[r2SCAN with HSE06 band edges] BeCN2 [No. 122], nitrogen interstitial (N(i)): emission FWHM at room temperature for electron capture in charge state 0 = 0.92 eV